Crystal, Symmetry, System, Theory, Remark, Result
Zr2N2O, I4/mmm, "(101) facet, 3.8 Å slab", GAM, -, theoretical smallest direct gap 3.104 eV
BaMg2SbBi, Cm, -, r²SCANh, -, theoretical band gap 1.5 eV
Cu4MnTe3Se, Cm, -, DFT-PBEsol, -, density of states within about 0.4 eV of the Fermi level 0.426 states/eV per atom; spin polarisation near the Fermi level 40.96 %; largest spin moment on one atom 3.384 μB; energy of mixing from Cu4MnSe4 and Cu4MnTe4 in the I-42m structure 3.530 meV/atom
La2PdNiCu, P2_1/m, "(010) facet, 4.1 Å slab", DFT-PBEsol, -, surface energy 1.1 J/m2
In2Te, P-3m1, -, DFT-PBEsol, doubtful, density of states within about 0.4 eV of the Fermi level 0.307 states/eV per atom
CsAsS3, Immm, -, DFT-PBEsol, -, volume 30 Å³/atom
WRhPtNi, I-4m2, "(100) facet, 5.7 Å slab", DFT (r2SCAN), -, mean distance to the nearest neighbour 2.562 Å; distance between the film's outermost nuclei 3.943 Å; shortest distance between two atoms 2.535 Å
RbGaBiH, P3m1, -, DFT-PBEsol, -, elastic constant C33 25.11 GPa; elastic constant C44 12.37 GPa; Poisson's ratio (Hill average) 0.254
MoVS3Se, Pm, "isolated sheet, 2 monolayers", HSE06+D3(BJ), -, density of states within about 0.2 eV of the Fermi level 0.334 states/eV per atom
ZrTi2Nb6, C2/m, "(001) surface, 14.0 Å film", EV93, -, density of states within about 0.2 eV of the Fermi level 1.600 states/eV per atom
MgScCu2, Fm-3m, "(110) facet, 8.9 Å slab", DFT (r2SCAN), -, surface energy 1.3 J/m2
NbNi2, I4/mmm, "neutral Ni-on-Nb antisite, supercell of 27 atoms, under nickel-rich conditions", DFT (r2SCAN), -, formation energy 0.5 eV